Simulation summary

r2SCAN+rVV10 run on monoclinic Br4GaK2Na in No. 10 finished: quadrupole coupling size (Ga) = 1.60 MHz, highest NQR line (Ga) = 0.872 MHz